Calculated properties

DFT (r2SCAN) gives a Cu-on-Y substitution (Cu(Y)) in C-type Y2O3 (6-coordinate Y site, mean Y–O bond length 2.28 Å, spin-only moments 2 μB (charge 0) and 1 μB (charge -1), charge 0 in a higher-lying local minimum) (remark: such values missed their lab check) a Franck–Condon relaxation energy in charge state 0 after a vertical transition from charge state -1 of 0.91 eV, a Huang–Rhys factor for lattice relaxation after the charge-state change -1 → 0, evaluated in charge state 0 of 31, a ħω_eff, charge state q = 0, along the 0/-1 configuration coordinate of 23 meV, a Franck–Condon relaxation energy in charge state -1 after a vertical transition from charge state 0 of 1.26 eV, a Huang–Rhys factor for lattice relaxation after the charge-state change 0 → -1, evaluated in charge state -1 of 60 and a ħω_eff, charge state q = -1, along the 0/-1 configuration coordinate of 17 meV.
DFT (r2SCAN) gives an In atom (bonded to 4 O; 3.13 Å from the defect) at two interstitial H from a split H2 (charge 0; as one H on metal and a hydroxyl; the metals nearest to either H are Zn at 1.6 Å, In at 2.7 Å, In at 2.8 Å, Zn at 2.8 Å and In at 3.1 Å) in amorphous In-Ga-Zn-O (In:Ga:Zn = 2:1:2) (remark: not checked against measurements; a learned potential made the glass; with the core hole its sign may differ) an initial-state In 1s core-level binding energy shift relative to the In average in the defect-free film of 0.25 eV and a change in the atom's initial-state In 1s binding energy on introducing the defect of -0.16 eV.
TASK gives Si replacing C near the interface between nitrided SiO2 and the 4H-SiC(11-20) substrate (at a depth of 2.1 Å in the 4H-SiC from interface 2, site bound to 4 Si) (remark: one site in one model; shallow levels aren't counted) a charge state stable throughout the bandgap of 4H-SiC of 0.00 e.
harmonic transition-state theory on rev-vdW-DF2 gives the decomposition of surface-bound (CH3)3CNH2 to surface-bound (CH3)3CNH and H on Mo(110) with 1.8 coadsorbed CH2CHCHCH2 per nm² (supercell area of 1.12 nm²) (remark: this method missed its lab check on clean surfaces' barriers; the layer has a lower arrangement that the search missed; may be too fast, as any rise to the separated fragments isn't counted) a log10 of the rate constant of the forward reaction in s⁻¹ at 200 °C of 7.6, a log10 of the rate constant of the forward reaction in s⁻¹ at 300 °C of 8.5 and a log10 of the rate constant of the forward reaction in s⁻¹ at 400 °C of 9.1.
DFT (LDA) gives Hf0.25Zr0.75O2:Ti (Pca2₁, Ti on 6.25% of cation sites) (no applied stress, random alloy modelled by one Zr23Hf7Ti2O64 SQS, single-domain, axis convention: 1 the longest axis, 3 parallel to P on the fluorite-referenced branch) (remark: not checked against measurements) a stiffness coefficient C44 of 86 GPa, a stiffness coefficient C55 of 90 GPa and a stiffness coefficient C66 of 131 GPa.
PBEsol on r2SCAN geometries predicts that Zr-for-Ru substitution in amorphous Ru50Ti50 (mean value over the sites sampled) (remark: not checked against measurements; a learned potential made the glass; only 1 site gave a value; sites were chosen for an easy hop of the host's atom) has an activation barrier for a jump into an adjacent vacant Ru site of 0.14 eV.
PBEsol on HSE06 geometries predicts that an Au-on-Al substitution (Au(Al)) in AlN (Q = 0, S = 1, ~C1) has a total aluminum spin population of 0.10 electrons, a total gold spin population of 0.60 electrons and a total nitrogen spin population of 1.30 electrons.
harmonic transition-state theory on rev-vdW-DF2 predicts that the cleavage of Si3H8* into SiH3SiH2SiH2* and H* on the (100) face of Co/Si-terminated CoSi predosed with 1.3 iPr-amd per square nanometre (1.56 nm² cell, iPr-amd: N,N'-diisopropylacetamidinate) (remark: this method missed its lab check on clean surfaces' barriers; no saddle, as the path falls straight to the products) has a log10 of the site-normalized backward rate constant in s⁻¹ at unit coverages, 300 °C of 11.4 and a log10 of the reactive sticking probability at 300 °C, assuming no blocking by the layer of 0.0.
DFT (r2SCAN) gives the asymmetric 27.8° grain boundary (2 -8 7)/(-10 4 1) (Σ13) in fcc Al an excess volume per area, ΔV/A of 0.32 Å.
DFT (r2SCAN) predicts that an O atom (neighbours Zn at 2.00 Å (which has 4 O), In at 2.12 Å (6 O), In at 2.13 Å (3 O), In at 2.25 Å (6 O); 3.93 Å from the defect) at an O vacancy holding one H (charge 0; as H on metal; the missing O was bonded to 2 In and 1 Zn; nearest metals Zn at 1.9 Å, In at 2.1 Å, In at 2.9 Å, In at 3.2 Å and In at 3.4 Å) in amorphous In-Zn oxide (In:Zn = 1:1) (remark: not checked against measurements; a learned potential made the glass; it may ionize in a larger cell; this form is never the stable one in HSE06) has a contact hyperfine parameter for O-17 of -47.8 MHz, a principal ¹⁷O HFCC (smallest in magnitude) of -39.3 MHz, an intermediate-magnitude principal component of the oxygen-17 hyperfine interaction of -39.6 MHz and a principal ¹⁷O hyperfine coupling constant of largest magnitude of -64.4 MHz.
PBEsol on HSE06 geometries gives a defect pair of a Ge-on-Zr substitution and a Si-on-Zr substitution (Ge(Zr)–Si(Zr)) in monoclinic ZrO2 (charge -1, spin 1/2, about C1 symmetry, nucleus: Zr with 7 O at 2.05 to 2.27 Å, 3.64 Å from the atom with the most spin) (remark: this charge is never the stable one) a ⁹¹Zr quadrupole coupling constant CQ of -19.8 MHz and a spin density integrated over the atom's Voronoi cell of 0.011 electrons.
hybrid DFT (HSE06) gives Te on S's site in 1T-HfS2 (P-3m1) an E(4+/0) - E_VBM of 0.37 eV and an E_CBM - E(4+/0) of 1.49 eV.
PBEsol with a finer k-mesh on r2SCAN+rVV10 geometries gives a shorted capacitor of tetragonal (P4mm) BaTiO3 (001) between Pt(001) electrodes (17 cation planes thick, ending in BaO, fcc Pt strained to fit the film, abrupt single-domain model, with Pb in place of all the outermost cations at its top interface, polarized away from the top interface) (remark: the same calculation in HSE06 missed its lab check) an n-type Schottky barrier with polarisation pointing away from the interface of 0.71 eV, an electron SBH at the interface on the head side of the polarization vector of 0.97 eV, a φBp at the interface where P points from the electrode into the film of 1.12 eV and a Φp (P pointing toward the interface) of 0.86 eV.
ωB97M(2) with measured sublimation enthalpies and rev-vdW-DF2's formation energy of the solid gives the reaction Sc(acac)3(g) + SiCl4(g) → ScSi(s) + 9/2 C2H2(g) + 6 CO(g) + 4 H2(g) + 4 HCl(g) (acac: acetylacetonate) (remark: the same calculation in ωB97M-V missed its lab check) a ΔH(298 K) of reaction of 23.78 eV.
DD-PBE0 on HSE06 geometries gives La on Hf's site next to Y on Hf's site in HfZrO4 (Pc) (polar orthorhombic phase, Hf and Zr in alternate (001) planes, charge -1, spin 1/2, about C1 symmetry, nucleus: Zr with 7 O at 2.04 to 2.30 Å, 4.04 Å from the atom with the most spin) (remark: this charge is never the stable one) a ⁹¹Zr quadrupole coupling constant CQ of 23.4 MHz and a spin density integrated over the atom's Voronoi cell of 0.008 electrons.
HSE06 ΔSCF on r2SCAN geometries predicts that a Zn atom (with a share of the trapped electrons; neighbours O at 1.99, 2.02 and 2.03 Å; nearest metal Zn at 2.61 Å; 1.51 Å from the defect) at an O vacancy (charge 0; the missing O was bonded to 4 Zn; nearest metals Zn at 1.5 Å, Zn at 1.6 Å, Zn at 1.9 Å, Zn at 2.2 Å and Zn at 3.1 Å) in amorphous ternary oxide containing gallium and zinc in a mole ratio of 1 to 2 (remark: not checked against measurements; a learned potential made the glass) has a ΔEB(Zn 2p) with respect to the pristine-film Zn average of 0.15 eV.
r2SCAN with a full core hole predicts that an O atom (neighbours Ga at 2.00 Å (which has 5 O), In at 2.03 Å (5 O), In at 2.22 Å (6 O); 2.71 Å from the defect) at an O vacancy (charge 0; the missing O was bonded to 2 In and 1 Ga; nearest metals In at 1.7 Å, Ga at 1.9 Å, In at 2.4 Å, In at 3.4 Å and In at 3.4 Å) in amorphous ternary oxide containing indium and gallium in a mole ratio of 2 to 1 (broadening = 1 eV, energy calibrated to expt. ZnO peak) (remark: not checked against measurements; a learned potential made the glass; it may ionize in a larger cell) has an oxygen K-edge photoabsorption cross section at peak 1 of 3 of 0.76 Mb, an O K-edge absorption cross section at the 2nd of 3 peaks of 0.97 Mb and an O K-edge XAS peak height (absolute cross section, 3rd of 3 peaks) of 0.29 Mb.
hybrid DFT (HSE06) predicts that Al on Ge's site next to Bi on Ge's site in diamond-cubic Ge (Fd-3m) (in its lowest form at each charge) has a lowest eigenvalue of the elastic dipole tensor in charge state 0 (positive for lattice expansion) of 7.5 eV, a median of the three elastic dipole tensor eigenvalues for the defect with charge 0 (positive when the crystal tends to expand) of 8.1 eV and a largest principal value of the elastic dipole tensor in charge state 0 (positive for lattice expansion) of 8.1 eV.
DFT (r2SCAN) gives antipolar orthorhombic Pbca ZrO2 with a gallium cation fraction of 12.5% and a compensating oxygen-vacancy concentration of 3.12% of O sites (film constrained in plane to the (111) net of the polar phase, biaxially strained by 0%, own lowest-energy orientation, alloy modeled by one Zr28Ga4O62 SQS) (remark: not checked against measurements; the polar phase is strongly distorted) an energy above the polar Pca2_1 film of 38.8 meV per formula unit.
DFT-PBEsol predicts that Zn diffusion along the Σ5 (310)[001] symmetric tilt grain boundary in fcc Rh (remark: the same calculation in r2SCAN missed its lab check) has a segregation energy from the energetically most favorable site in bulk rhodium (negative if exothermic) of -0.20 eV.
LC-ωPBE-D3(BJ)/SMD//B3LYP-D4 predicts that the aqueous cleavage of the Ge-Ge bond of GeH(GeH3)2-GeH3 (a cluster model of germanium) by HF with H3O⁺ (3 explicit H2O added, c(etchant) = 1 mol/L, etchant parts already associated, dissociative) (remark: this method missed its lab check; no saddle was found, so a constrained structure stands in for it) has a ΔG‡ of TS2 (Ge–F bond making with H transfer, 25 °C) measured from the separated reactants of 134.4 kJ/mol.
r2SCAN+rVV10 predicts that the reaction ZrH2* + 2 F* → Zr vacancy + ZrH2F2(g) at a top Zr atom (originally bonded to 6 F) on amorphous ZrF4 (1.39 nm² cell) (remark: not checked against measurements; one site of one small amorphous model) has a desorption energy of the etching product of 3.43 eV.
hybrid DFT (HSE06) gives a defect pair of a La-on-Hf substitution and a Zr-on-Hf substitution (La(Hf)–Zr(Hf)) in monoclinic HfO2 (net magnetization 3 μB (q = +2), 2 μB (q = +1)) (remark: such values missed their lab check) a ħω_eff, charge state q = +2, along the +2/+1 configuration coordinate of 25 meV, a Franck–Condon relaxation energy in charge state +1 after a vertical transition from charge state +2 of 1.26 eV, a Huang–Rhys factor for lattice relaxation after the charge-state change +2 → +1, evaluated in charge state +1 of 38, a ħω_eff, charge state q = +1, along the +2/+1 configuration coordinate of 29 meV and a PL FWHM (0 K, electron capture, initial charge +2) of 0.53 eV.
ωB97M-V/SMD//B3LYP-D4 predicts that the aqueous oxidation of the Si-Si bond of SiF-Si at a corner of a ten-atom cage cut from silicon and capped with H, as on a (111) face (a cluster model of silicon) by H2O2 with F⁻ (3 further explicit waters, etchant at 1 mol/L, its parts already together, multistep oxidation) (remark: this method missed its lab check) has a ΔG of the reactant complex vs. separated reactants (25 °C) of 24.2 kJ/mol, a free energy of TS1 with respect to the isolated reactants at 25 °C (Si–O formation with 2 H transfers) of 72.3 kJ/mol, a ΔG of the adduct intermediate with respect to the separate reactants at 25 °C of 34.5 kJ/mol, a second transition-state free energy at 25 °C for silicon–oxygen bond formation with hydrogen transfer and cleavage of the Si–Si and O–O bonds, referenced to infinitely separated reactants of 67.1 kJ/mol and a G_rel of the product complex (25 °C, reference: infinitely separated reactants) of -485.9 kJ/mol.